First-principles data

At the DFT-r2SCAN level, Ni₂HfGe in Cmcm shows an average interband ε₂ between 800 and 2500 nm of 24.
According to r²SCAN+U, tavorite LiCr(PO₄)F has a closest P–O contact distance of 1.52 Å, a closest Li–F contact distance of 1.92 Å and a closest Cr–O contact distance of 1.93 Å.